First-principles data

Crystal & Symmetry & System & Functional & Calculated lowest direct band-gap energy E_dir [eV] \\
\hline
In3GaSe4 & P3m1 & -2% biaxial strain in the (0001) plane & r²SCAN+D4 & 1.108 \\